## aqueous [TeCl2(OH)2(H2O)], distorted square pyramidal, singlet
ωB97M-V/SMD//B3LYP-D4 with no outer waters results
smallest Te–Cl Wiberg bond index (WBI): 0.51
largest Te–Cl Wiberg bond order: 0.59
Te–OH Wiberg bond index (min): 0.73
max. WBI(Te–OH): 0.76
Wiberg bond index for Te–O(aqua): 0.12